DFT results

Crystal & Symmetry & System & Functional & Remark & Result \\
\hline
Zr₄Zn₂S(100) surface & No. 12 & d_slab = 8.9 Å & HSEsol & doubtful: it includes the strain energy of another functional's geometry & surface energy 2.01 J/m2 \\
LaAuIn5 & P4/mmm & neutral La-on-In antisite (12-fold site), 28-atom cell & HSE06 & - & density of states within about 0.4 eV of the Fermi level 0.355 states/eV per atom \\